DFT results

When Rh substituting for S (site 1 of 3) in Cu2C3S3 [P-1] (1 in 12) is calculated with LDA (remark: doubtful: it includes the strain energy of another functional's geometry), the substitutional energy is 2.54 eV. When Pt substituting for Si in YSi2 [P6/mmm] (1 in 16) is calculated with optB88-vdW (remark: doubtful: it includes the strain energy of another functional's geometry), the substitutional energy is -3.41 eV.